{"compound": "decomposition of surface-bound OBO to surface-bound BO and oxygen adatom on Ru(101̄5)", "method": "harmonic transition-state theory on r2SCAN+rVV10//rev-vdW-DF2", "remark": "the same calculation in rev-vdW-DF2 missed its lab check on barriers", "log₁₀ of the forward rate constant kf (s⁻¹) at 200 °C": 0.7, "log₁₀ of the forward rate constant kf (s⁻¹) at 300 °C": 2.9, "log₁₀ of the forward rate constant kf (s⁻¹) at 400 °C": 4.4, "log10 of the reverse rate constant in s⁻¹ at 300 °C, per site at unit coverages": 0.6}